amorphous Ti73Al27 oxide was studied in r²SCAN+rVV10 (remark: a learned potential made the glass; this method failed its lab check; its conductivities tend to be low), where its thermal conductivity at 600 K from Allen-Feldman theory equals 1.56 W/mK.
glassy 54Al2O3–46La2O3 (mol%) was studied in r²SCAN with HSE06's shift (remark: a learned potential made the glass), where its calculated Tauc-plot optical bandgap equals 5.672 eV and its refractive index at 633 nm equals 1.873.
Within r²SCAN with HSE06's shift, glassy Ge31As18Se27Te24 (remark: a learned potential made the glass; this method failed a lab check: Tauc gap, between like materials) is found to have a calculated Tauc-plot optical bandgap of 0.796 eV.
Within HSE, a B substitutional on Si in glassy Zr16.67Si16.67O66.67 (avg. over sites) (remark: this method missed its lab check; a learned potential made the glass) is found to have a 0 → -1 charge transition level above the valence band top, atoms fixed in the relaxed structure of charge state 0 of 3.11 eV and a vertical defect level below E_c, charge state 0 to -1 of 2.50 eV.
glassy 56SnO2–44ZnO (mol%) was studied in r²SCAN+rVV10 (remark: a learned potential made the glass; this method failed its lab check; its conductivities tend to be low), where its thermal conductivity at 300 K from Allen-Feldman theory equals 0.825 W/mK and its α(300 K) equals 0.317 mm²/s.
Within r²SCAN+rVV10, glassy Si23Te77 (remark: a learned potential made the glass) is found to have a constant-volume specific heat (harmonic approximation, 100 K) of 0.171 J/g·K, a constant-volume specific heat (harmonic approximation, 150 K) of 0.196 J/g·K, a constant-volume specific heat (harmonic approximation, 200 K) of 0.210 J/g·K, a constant-volume specific heat (harmonic approximation, 250 K) of 0.219 J/g·K, a constant-volume specific heat (harmonic approximation, 300 K) of 0.224 J/g·K and a constant-volume specific heat (harmonic approximation, 400 K) of 0.230 J/g·K.
glassy Sb49Si11Te40 was studied in r²SCAN with HSE06's shift (remark: a learned potential made the glass; this method failed a lab check: Tauc gap, between like materials), where its calculated Tauc-plot optical bandgap equals 0.474 eV.
Within r²SCAN, glassy 51.5In2O3–31.8SnO2–16.7ZnO (mol%) (remark: a learned potential made the glass) is found to have a DC dielectric constant of 15.290.
Within r²SCAN+rVV10, glassy 73SnO2–27ZnO (mol%) (remark: a learned potential made the glass; this method failed its lab check; its conductivities tend to be low) is found to have a thermal conductivity at 600 K from Allen-Feldman theory of 0.933 W/mK.
Within a learned potential, glassy Si17Ge10Se73 is found to have a ρ_mass of 3.431 g cm⁻³, a number density of 29.651 atoms/nm³ and an average number of nearest neighbors per atom of 2.544.
amorphous Si73H27 at 1.958 g/cm³ was studied in r²SCAN+rVV10 (remark: a learned potential made the glass), where its average Born effective charge of H equals -0.58 e and its average Born effective charge of Si equals 0.22 e.
glassy Ge46Se40S14 was studied in r²SCAN+rVV10 (remark: a learned potential made the glass), where its mass density ρ_m equals 4.382 g cm⁻³, its Young's modulus equals 28.037 GPa, its average number of nearest neighbors per atom equals 2.900, its mean nearest-neighbour bond distance equals 2.441 Å and its formation energy equals -0.158 eV atom⁻¹.
A Pb substitutional on Nb in glassy Nb28.57O71.43 was studied in HSE (remark: this method missed its lab check; a learned potential made the glass), where its 1σ site-to-site variation in the vertical trap level above E_V, charge state change 0 to -1 equals 0.34 eV, its 1σ site-to-site variation in the vertical trap level above E_V, charge state change -1 to -2 equals 0.10 eV, its 1σ site-to-site variation in the vertical trap level above E_V, charge state change -2 to -1 equals 0.16 eV, its 1σ site-to-site variation in the vertical trap level above E_V, charge state change -2 to -3 equals 0.21 eV and its 1σ site-to-site variation in the vertical trap level above E_V, charge state change -3 to -2 equals 0.34 eV.
Within r²SCAN+rVV10, glassy 70SnO2–30ZnO (mol%) (remark: a learned potential made the glass) is found to have a constant-volume specific heat (harmonic approximation, 100 K) of 0.171 J/g·K, a constant-volume specific heat (harmonic approximation, 150 K) of 0.252 J/g·K, a constant-volume specific heat (harmonic approximation, 200 K) of 0.315 J/g·K, a constant-volume specific heat (harmonic approximation, 250 K) of 0.362 J/g·K, a constant-volume specific heat (harmonic approximation, 300 K) of 0.396 J/g·K and a constant-volume specific heat (harmonic approximation, 400 K) of 0.440 J/g·K.
glassy 74.3TiO2–4.7Nb2O5–20.9TeO2 (mol%) was studied in r²SCAN+rVV10 (remark: a learned potential made the glass), where its constant-volume specific heat (harmonic approximation, 100 K) equals 0.219 J/g·K, its constant-volume specific heat (harmonic approximation, 150 K) equals 0.338 J/g·K, its constant-volume specific heat (harmonic approximation, 200 K) equals 0.433 J/g·K, its constant-volume specific heat (harmonic approximation, 250 K) equals 0.504 J/g·K, its constant-volume specific heat (harmonic approximation, 300 K) equals 0.557 J/g·K and its constant-volume specific heat (harmonic approximation, 400 K) equals 0.626 J/g·K.
glassy Si10Se90 was studied in r²SCAN+rVV10 (remark: a learned potential made the glass; this method failed its lab check; its conductivities tend to be low), where its thermal conductivity at 600 K from Allen-Feldman theory equals 0.126 W/mK.